Computed values

[Boltzmann equation in r²SCAN] CsSbO2 (space group C2/c), temperature: 300: average κ_L (r2SCAN, 300 K) = 1.38 W/(m K)
[Boltzmann equation in r²SCAN] NaSr2IO6 (space group P21/c), temperature: 300: average κ_L (r2SCAN, 300 K) = 1.89 W/(m K)
[Boltzmann equation in r²SCAN] TiO2-II (space group Pbcn), temperature: 300: average κ_L (r2SCAN, 300 K) = 7.6 W/(m K), lattice thermal conductivity along the least conductive direction at 300 K (BTE, r2SCAN) = 5.42 W/(m K), κ_L anisotropy (max/min) at 300 K from the r²SCAN phonon BTE = 1.68, r2SCAN Boltzmann-equation mean phonon linewidth relative to frequency at 300 K = 2.7 %, fraction of the phonon thermal conductivity carried by interband tunneling at 300 K (r2SCAN BTE) = 10 % [measured: TiO2 (phase not stated): thermal conductivity = 8.8 W/(m K)]
[Boltzmann equation in r²SCAN] M'-LuTaO4 (space group P2/c), temperature: 300: average κ_L (r2SCAN, 300 K) = 4.8 W/(m K), lattice thermal conductivity along the least conductive direction at 300 K (BTE, r2SCAN) = 2.93 W/(m K), κ_L anisotropy (max/min) at 300 K from the r²SCAN phonon BTE = 2.09, r2SCAN Boltzmann-equation mean phonon linewidth relative to frequency at 300 K = 2.3 %, fraction of the phonon thermal conductivity carried by interband tunneling at 300 K (r2SCAN BTE) = 7 %